LuSe2 in Pma2 by TM (remark: doubtful: the gap is so narrow that the bands may be crossed or inverted) → theoretical band gap 0.0 eV
tetragonal Rh2Pd2SbAs in P4mm, uniaxially strained by +2% along [110], zero transverse strain by HSE06 → theoretical band gap 0.0 eV